Calculated properties

crystal; space group; system; method; WF [eV]
CoNi3Cu2; P3m1; (11-20) surface, 3.7 Å film; HSE06 hybrid DFT; 4.3
MgLa2RhO6 (010) surface; P21/c; 11.2 Å slab; DFT (PBEsol); 5.0